{"compound": "neodymium gold zinc silicide (Nd2AuZnSi2)", "space_group": "P-6m2", "system": "at 4 gigapascals", "method": "PBEsol", "volume [Å³/atom]": 20}